First-principles data

Q: What does vdW-DF2 give for HF adsorbed on the clean Cu(110) surface (molecular adsorbate, areal density 0.93 nm⁻²) (remark: the same calculation in r2SCAN+rVV10 missed its lab check)?
A: The E_ads (negative for stable adsorption) is -0.19 eV.

Q: What does HSE06 give for Cu_Se point defect in suspended monolayer 2H-WSe2 (remark: not checked against measurements)?
A: The formation energy when neutral (from fcc Cu and solid Se) is 3.51 eV.

Q: What does r²SCAN ΔSCF give for an In atom (with a share of the trapped electrons; neighbours O at 2.14, 2.17, 2.28, 2.28 and 2.43 Å; nearest metal Zn at 2.78 Å; 1.8 Å from the defect) at an O vacancy (charge 0; the missing O was bonded to 2 In and 1 Zn; nearest metals In at 1.7 Å, Zn at 1.7 Å, In at 1.8 Å, Zn at 3.4 Å and Zn at 3.5 Å) in amorphous In-Zn oxide (In:Zn = 1:1) (remark: not checked against measurements; a learned potential made the glass)?
A: The In 3d BE shift vs. mean In BE of the defect-free film is -0.01 eV.

Task: estimate the transition-state theory on rev-vdW-DF2//r²SCAN+rVV10 result for the reaction Si-H* + aniline → Si-NHPh* + H2 on Si(100)(2×1) saturated with one NH2/H pair per dimer (all NH2 on one side of the row) (at a gas pressure of 10 Pa, in a 1.18 nm² simulation cell) (remark: this method missed its lab check on sticking probabilities; with estimated vibrations).
Answer: log10 of the net rate per site in s⁻¹ at 150 °C, ignoring competing reactions -16.0, log10 of the net rate per site in s⁻¹ at 250 °C, ignoring competing reactions -13.3, log10 of the net rate per site in s⁻¹ at 350 °C, ignoring competing reactions -11.4 and log10 of the net rate per site in s⁻¹ at 450 °C, ignoring competing reactions -10.0

Task: estimate the r²SCAN ΔSCF on HSE06 geometries result for the mean line of the regular Hf atoms inside the amorphous HfO2 in a stack of amorphous HfO2/amorphous In2O3 heterostructure (remark: one small model of the interface).
Answer: Hf 4f core-level shift vs. HfF4 gas (solid BE from the a-In2O3 VBM, gas BE from the vacuum level) -10.61 eV

Q: What does DD-r²SCAN give for the O–Ge complex (O_N–Ge_Ga) in wurtzite GaN [P63mc] (lowest-energy structure taken separately for each charge) (remark: the pair may not be bound; its two charges lie on unlike sites or axes; not checked against measurements)?
A: The trap level E_t − E_v (+2/0) is 2.88 eV, the pressure coefficient of ε(+2/0) − E_V is 10 meV/GPa and the pressure coefficient of the depth of the (+2/0) charge transition level below the conduction band edge is 27 meV/GPa.

Task: estimate the r2SCAN result for a Zn atom (bonded to 4 O at 1.88 to 2.10 Å) in amorphous In-Ga-Zn-O (In:Ga:Zn = 3:1:1) (defect-free, melt-quenched sample 3) (remark: such values missed their lab check; a learned potential made the glass; the sign means little, as η is near 1).
Answer: ⁶⁷Zn NQCC (C_Q) -24.5 MHz and asymmetry parameter of the nuclear quadrupole interaction 0.96

Task: estimate the PBEsol on HSE06+D3(BJ) geometries result for the mean line of the regular Se atoms inside the monolayer WSe2 in a stack of h-BN on monolayer WSe2 (remark: one small model of the interface).
Answer: σ of the initial-state Se 3d core-level shifts over atoms 0.00 eV